HSE06 on r2SCAN geometries predicts that an O atom (bonded to 3 In and 1 Ga; 3.47 Å from the defect) at an O vacancy holding two H (charge +2; as one H on metal and a hydroxyl; the missing O was bonded to 1 In, 1 Ga and 1 Zn; nearest metals Zn at 1.9 Å, Ga at 2.0 Å, In at 2.5 Å, Ga at 2.7 Å and Ga at 3.1 Å) in amorphous-phase InGaZnO₄ (remark: such values missed their lab check; a learned potential made the glass; the sign means little, as η is near 1) has a quadrupole coupling C_Q of ¹⁷O of -2.36 MHz.